crystal & case & theory & remark & effective coordination number in cation layer 1 (counted from the surface, mean of both faces) & effective coordination number in cation layer 2 (counted from the surface, mean of both faces) & effective coordination number in cation layer 3 (counted from the surface, mean of both faces) \\
\hline
a free-standing (001) film of 6 cation layers cut from antipolar orthorhombic (Pbca) Hf0.5Zr0.5O2 & indexed on a 10.0 × 5.2 × 5.1 Å cell, Hf and Zr in alternate planes, at +3% biaxial strain, bare & r²SCAN+rVV10 & not checked against measurements & 4.7 & 6.6 & 6.8 \\